Calculated properties

With r2SCAN, we obtain for ordered ZnSe0.5S0.5 in #156 a temperature derivative of thermal pressure in the a direction at 300 K of 1.6 MPa/K, a compressive thermal stress along b per unit temperature rise in a fixed cell at 300 K of 1.6 MPa/K and a thermal pressure coefficient along the c axis at 300 K of 1.6 MPa/K.
Calculations on ordered Mg0.5Hg0.5SiAs2 in #82 with r2SCAN yield a temperature derivative of thermal pressure in the a direction at 300 K of 1.3 MPa/K, a compressive thermal stress along b per unit temperature rise in a fixed cell at 300 K of 1.3 MPa/K and a thermal pressure coefficient along the c axis at 300 K of 0.94 MPa/K.
Calculations on Ge3Ti5 in #193 with r2SCAN yield a temperature derivative of thermal pressure in the a direction at 300 K of 2.9 MPa/K, a compressive thermal stress along b per unit temperature rise in a fixed cell at 300 K of 2.9 MPa/K and a thermal pressure coefficient along the c axis at 300 K of 4.4 MPa/K.
With r2SCAN, we obtain for HfNiSi in #62 a temperature derivative of thermal pressure in the a direction at 300 K of 4.1 MPa/K, a compressive thermal stress along b per unit temperature rise in a fixed cell at 300 K of 5.0 MPa/K and a thermal pressure coefficient along the c axis at 300 K of 4.2 MPa/K.
With r2SCAN, we obtain for beta-manganese monoboride a temperature derivative of thermal pressure in the a direction at 300 K of 5.2 MPa/K, a compressive thermal stress along b per unit temperature rise in a fixed cell at 300 K of 5.2 MPa/K and a thermal pressure coefficient along the c axis at 300 K of 5.7 MPa/K.
Calculations on rhombohedral Sb in R-3m with r2SCAN+rVV10 yield a temperature derivative of thermal pressure in the a direction at 300 K of 1.4 MPa/K, a compressive thermal stress along b per unit temperature rise in a fixed cell at 300 K of 1.4 MPa/K and a thermal pressure coefficient along the c axis at 300 K of 1.2 MPa/K.
With r2SCAN, we obtain for Ag2MgSnS4 in I-4 a temperature derivative of thermal pressure in the a direction at 300 K of 1.0 MPa/K, a compressive thermal stress along b per unit temperature rise in a fixed cell at 300 K of 1.0 MPa/K and a thermal pressure coefficient along the c axis at 300 K of 0.83 MPa/K.
With r2SCAN, we obtain for CaIrO6Sr3 in #167 a temperature derivative of thermal pressure in the a direction at 300 K of 3.8 MPa/K, a compressive thermal stress along b per unit temperature rise in a fixed cell at 300 K of 3.8 MPa/K and a thermal pressure coefficient along the c axis at 300 K of 4.2 MPa/K.
Calculations on Hf5Si3 in P63/mcm with r2SCAN yield a temperature derivative of thermal pressure in the a direction at 300 K of 2.5 MPa/K, a compressive thermal stress along b per unit temperature rise in a fixed cell at 300 K of 2.5 MPa/K and a thermal pressure coefficient along the c axis at 300 K of 4.2 MPa/K.
With r2SCAN, we obtain for Zr5NiSb3 in P63/mcm a temperature derivative of thermal pressure in the a direction at 300 K of 3.0 MPa/K, a compressive thermal stress along b per unit temperature rise in a fixed cell at 300 K of 3.0 MPa/K and a thermal pressure coefficient along the c axis at 300 K of 4.6 MPa/K.
Calculations on strontium metavanadate (SrV2O6) in #62 with r2SCAN yield a temperature derivative of thermal pressure in the a direction at 300 K of 2.6 MPa/K, a compressive thermal stress along b per unit temperature rise in a fixed cell at 300 K of 3.3 MPa/K and a thermal pressure coefficient along the c axis at 300 K of 2.3 MPa/K.
Calculations on copper aluminum ditelluride (CuAlTe2) in #122 with r2SCAN+rVV10 yield a temperature derivative of thermal pressure in the a direction at 300 K of 1.4 MPa/K, a compressive thermal stress along b per unit temperature rise in a fixed cell at 300 K of 1.4 MPa/K and a thermal pressure coefficient along the c axis at 300 K of 1.4 MPa/K.
Calculations on TiSi2-type titanium digermanide with r2SCAN yield a temperature derivative of thermal pressure in the a direction at 300 K of 4.2 MPa/K, a compressive thermal stress along b per unit temperature rise in a fixed cell at 300 K of 4.1 MPa/K and a thermal pressure coefficient along the c axis at 300 K of 5.2 MPa/K.
Calculations on BaNb7O9 in P4/mmm with r2SCAN yield a temperature derivative of thermal pressure in the a direction at 300 K of 4.0 MPa/K, a compressive thermal stress along b per unit temperature rise in a fixed cell at 300 K of 4.0 MPa/K and a thermal pressure coefficient along the c axis at 300 K of 3.8 MPa/K.
With r2SCAN, we obtain for S4Sc2Sr in #62 a temperature derivative of thermal pressure in the a direction at 300 K of 2.5 MPa/K, a compressive thermal stress along b per unit temperature rise in a fixed cell at 300 K of 2.5 MPa/K and a thermal pressure coefficient along the c axis at 300 K of 2.4 MPa/K.
With r2SCAN, we obtain for cooperite (platinum(II) sulfide) a temperature derivative of thermal pressure in the a direction at 300 K of 1.6 MPa/K, a compressive thermal stress along b per unit temperature rise in a fixed cell at 300 K of 1.6 MPa/K and a thermal pressure coefficient along the c axis at 300 K of 2.7 MPa/K.
With r2SCAN, we obtain for ditantalum silicide (Ta2Si) in #140 a temperature derivative of thermal pressure in the a direction at 300 K of 3.9 MPa/K, a compressive thermal stress along b per unit temperature rise in a fixed cell at 300 K of 3.9 MPa/K and a thermal pressure coefficient along the c axis at 300 K of 3.6 MPa/K.